First-principles data

[r2SCAN on HSE06 geometries] 4H-carborundum, native C interstitial (C(i)), 4H polytype, charge -1, spin 1/2, about Cs symmetry, nucleus: C with 4 Si at 1.85 to 1.89 Å, 2.8 Å from the atom with the most spin, mean of 2 alike (remark: in a test radical the isotropic part was over 25% off the all-electron value): isotropic ¹³C hyperfine coupling constant = 16.5 MHz, anisotropic ¹³C HFC A_aniso (A∥ = A_iso + 2A_aniso) = 2.03 MHz